DFT results

[RPBE ΔSCF on r2SCAN+rVV10 geometries] bare RuAl(110), Si atom (bonded to 4 Cl) of intact adsorbed SiCl4, coverage 1.00 per nm² (remark: not checked against measurements; at best metastable, as a reacted form is lower): core-level Si 2p3/2 binding-energy shift (relative to Si bonded to 4 Cl in gaseous SiCl4, after adding the adsorbate-free surface's work function) = -2.16 eV